DFT (PBEsol) predicts that Ta4Ru3Al [P4/mmm] (remark: without LO-TO splitting) has a highest Γ-point phonon frequency of 292 cm-1.
hybrid DFT (HSE06) gives TlHgInCl6 [P312] (remark: without LO-TO splitting) a highest Γ-point phonon frequency of 265 cm-1.
PET-OMat-S (machine-learned potential) predicts that Cd2OTe [I-42d] (-1.5% biaxial strain in the (001) plane) (remark: without LO-TO splitting) has a highest Γ-point phonon frequency of 379 cm-1.
PET-OMat-S (machine-learned potential) predicts that Mg4Rh3Ir [R-3m] (remark: without LO-TO splitting) has a highest Γ-point phonon frequency of 312 cm-1.
PET-OMat-S (machine-learned potential) gives ScAgSeTe [R-3m] (remark: without LO-TO splitting) a highest Γ-point phonon frequency of 212 cm-1.
hybrid DFT (HSE06) predicts that CaMgGe [P4/nmm] (remark: without LO-TO splitting) has a highest Γ-point phonon frequency of 297 cm-1.
SevenNet-0 (machine-learned potential) predicts that WTaSi2C4 [P3m1] (remark: without LO-TO splitting) has a highest Γ-point phonon frequency of 759 cm-1.
DFT (r2SCAN) predicts that FrKI2 [R-3m] (remark: without LO-TO splitting) has a highest Γ-point phonon frequency of 104 cm-1.
PET-OMAD-S (machine-learned potential) predicts that Cu2InGaSe2Te2 [C2] (biaxial ε∥ = +1.5%, (001) plane) (remark: without LO-TO splitting) has a highest Γ-point phonon frequency of 202 cm-1.
DFT (LDA) gives aluminum trichloride (AlCl3) [R-3] (pressurized to 6 GPa) (remark: without LO-TO splitting) a highest Γ-point phonon frequency of 478 cm-1.
SevenNet-l3i5 (machine-learned potential) predicts that Mo2B3 [Imm2] (remark: without LO-TO splitting) has a highest Γ-point phonon frequency of 747 cm-1.
PET-MAD-S 1.6 (machine-learned potential) predicts that ZrPdIn5 [P4/mmm] (remark: without LO-TO splitting) has a highest Γ-point phonon frequency of 170 cm-1.
Experiment gives unstrained ZrSe3 (P21/m) a highest zone-centre phonon of 302 cm⁻¹ (298 K, Ag mode, Raman). r²SCAN+D3(BJ) gives zirconium triselenide (ZrSe3) [P21/m] (biaxial ε∥ = -1.5%, (001) plane) (remark: without LO-TO splitting) a highest Γ-point phonon frequency of 301 cm-1.
DFT (r2SCAN) predicts that InGa3Sb3As [Pmm2] (remark: without LO-TO splitting) has a highest Γ-point phonon frequency of 237 cm-1.
DFT (r2SCAN) predicts that Ga5AlSb6 [P31m] (remark: without LO-TO splitting) has a highest Γ-point phonon frequency of 307 cm-1.
DFT (r2SCAN) predicts that KAsF4 [C2] (biaxial ε∥ = -0.75%, (001) plane) (remark: without LO-TO splitting) has a highest Γ-point phonon frequency of 619 cm-1.